Simulation summary

Nb8Ru (I4/mmm), (101) surface, 9.2 Å film; GAM; WF: 3.58 eV
La3GeS2 (Immm), (001) surface, 12.5 Å film; r2SCAN meta-GGA; surface energy σ: 0.86 J/m^2
Tl2InTiCl6 (R-3); PBEsol+SOC; largest on-site spin moment: 0.856 μ_B; maximum magnitude of the site-projected orbital moment: 0.035 μ_B
LiLa₂FeO₆ (R3̄), Al_O center, 1 in 24; DFT (PBEsol) (remark: not the ground state; doubtful); computed largest eigenvalue gap in the neighborhood of the Fermi level: 0.632 eV
RhSn2 (Fm-3m), Bi substituting for Sn, 1 in 16; r2SCAN+SOC (remark: doubtful); ΔE_sub: 0.61 eV
In₂NP (P3m1), neutral Va_N center (site 3 of 3), 36-atom cell, from the pure elements; MACE-MPA-0 (machine-learned potential); defect formation energy: 0.27 eV
ZrCuGa (F4̄3m), neutral Va_Cu center, 48-atom cell; r2SCAN+SOC; DOS within ~0.4 eV of E_F: 0.359 states/eV per atom
Y3Sc4AlN8 (P2), neutral Sc vacancy (site 1 of 4), 32-atom cell, from the pure elements; HSE06 hybrid DFT (remark: doubtful: it includes the strain energy of another functional's geometry); defect formation energy: 11.04 eV
FePd₅ (Cmmm), (010) face, 22.9 Å film; DFT (PBEsol); surface energy σ: 1.81 J/m^2
ScO₂ (C2/m), (010) face, 8.4 Å film; HSE06 hybrid DFT; computed smallest valence-to-conduction band gap at the same k-point: 4.163 eV
Cd2Hg3Se2Te3 (Cm), neutral Te vacancy (next to 4 Cd), 30-atom cell, from the pure elements; HSE06 hybrid DFT (remark: doubtful: it includes the strain energy of another functional's geometry); defect formation energy: 2.68 eV
MgAg₂TiSe₄ (I4̄); DFT (PBEsol); cell length a: 5.920 Å; c-axis length: 11.53 Å; crystallographic density D_x: 4.961 g cm⁻³; mean NN distance: 2.470 Å; shortest nearest-neighbor distance: 2.395 Å